Calculations on gaseous Ni(Me-amd)2 (name: bis(N,N'-dimethylacetamidinato)nickel) with binary-encounter-Bethe (BEB) theory on G0W0 levels//ωB97X-D3(BJ) (remark: not checked against measurements) yield a total ionisation cross section σ_ion for 8 eV electrons of 0.283 Å², a total ionisation cross section σ_ion for 10 eV electrons of 1.36 Å², a total ionisation cross section σ_ion for 12 eV electrons of 2.95 Å², a total ionisation cross section σ_ion for 15 eV electrons of 6.23 Å², a total ionisation cross section σ_ion for 20 eV electrons of 13.8 Å² and a total ionisation cross section σ_ion for 30 eV electrons of 24.9 Å².
With binary-encounter-Bethe (BEB) theory on G0W0 levels//ωB97X-D3(BJ), we obtain for gaseous CoCp(py) (name: (cyclopentadienyl)(pyridine)cobalt) (remark: not checked against measurements) a total ionisation cross section σ_ion for 8 eV electrons of 0.848 Å², a total ionisation cross section σ_ion for 10 eV electrons of 2.14 Å², a total ionisation cross section σ_ion for 12 eV electrons of 3.63 Å², a total ionisation cross section σ_ion for 15 eV electrons of 7.02 Å², a total ionisation cross section σ_ion for 20 eV electrons of 13.1 Å² and a total ionisation cross section σ_ion for 30 eV electrons of 22.2 Å².
With binary-encounter-Bethe (BEB) theory on G0W0 levels//ωB97X-D3(BJ), we obtain for gaseous InMe(OMe) (name: methoxo(methyl)indium) (remark: not checked against measurements) a total ionisation cross section σ_ion for 8 eV electrons of 0.0443 Å², a total ionisation cross section σ_ion for 10 eV electrons of 0.382 Å², a total ionisation cross section σ_ion for 12 eV electrons of 1.10 Å², a total ionisation cross section σ_ion for 15 eV electrons of 2.40 Å², a total ionisation cross section σ_ion for 20 eV electrons of 5.14 Å² and a total ionisation cross section σ_ion for 30 eV electrons of 8.96 Å².
Calculations on gaseous TaBr4 (name: tantalum tetrabromide) with binary-encounter-Bethe (BEB) theory on G0W0 levels//ωB97X-D3(BJ) (remark: not checked against measurements) yield a total ionisation cross section σ_ion for 8 eV electrons of 0.102 Å², a total ionisation cross section σ_ion for 10 eV electrons of 0.362 Å², a total ionisation cross section σ_ion for 12 eV electrons of 1.11 Å², a total ionisation cross section σ_ion for 15 eV electrons of 5.02 Å², a total ionisation cross section σ_ion for 20 eV electrons of 10.8 Å² and a total ionisation cross section σ_ion for 30 eV electrons of 17.3 Å².
With binary-encounter-Bethe (BEB) theory on Hartree-Fock orbitals with an ωB97M-V threshold, we obtain for gaseous RhCp(C2Me2) (name: (2-butyne)(cyclopentadienyl)rhodium) (remark: not checked against measurements) a total ionisation cross section σ_ion for 8 eV electrons of 0.0596 Å², a total ionisation cross section σ_ion for 10 eV electrons of 1.06 Å² and a total ionisation cross section σ_ion for 12 eV electrons of 2.46 Å².
With binary-encounter-Bethe (BEB) theory on G0W0 levels//ωB97X-D3(BJ), we obtain for gaseous Ir(Me-amd)(CO) (name: carbonyl(N,N'-dimethylacetamidinato)iridium) (remark: not checked against measurements) a total ionisation cross section σ_ion for 8 eV electrons of 0.414 Å², a total ionisation cross section σ_ion for 10 eV electrons of 1.85 Å², a total ionisation cross section σ_ion for 12 eV electrons of 3.52 Å², a total ionisation cross section σ_ion for 15 eV electrons of 6.25 Å², a total ionisation cross section σ_ion for 20 eV electrons of 11.9 Å² and a total ionisation cross section σ_ion for 30 eV electrons of 19.7 Å².
Calculations on gaseous Sn(MeCp)2 (name: bis(methylcyclopentadienyl)tin) with binary-encounter-Bethe (BEB) theory on G0W0 levels//ωB97X-D3(BJ) (remark: not checked against measurements) yield a total ionisation cross section σ_ion for 8 eV electrons of 0.125 Å², a total ionisation cross section σ_ion for 10 eV electrons of 1.81 Å², a total ionisation cross section σ_ion for 12 eV electrons of 3.96 Å², a total ionisation cross section σ_ion for 15 eV electrons of 8.17 Å², a total ionisation cross section σ_ion for 20 eV electrons of 16.0 Å² and a total ionisation cross section σ_ion for 30 eV electrons of 26.8 Å².
Calculations on gaseous CrCpF (name: (cyclopentadienyl)fluorochromium) with binary-encounter-Bethe (BEB) theory on Hartree-Fock orbitals with an ωB97M-V threshold (remark: not checked against measurements) yield a total ionisation cross section σ_ion for 8 eV electrons of 0.0642 Å², a total ionisation cross section σ_ion for 10 eV electrons of 0.408 Å², a total ionisation cross section σ_ion for 12 eV electrons of 1.07 Å², a total ionisation cross section σ_ion for 15 eV electrons of 2.05 Å², a total ionisation cross section σ_ion for 20 eV electrons of 4.73 Å² and a total ionisation cross section σ_ion for 30 eV electrons of 9.06 Å².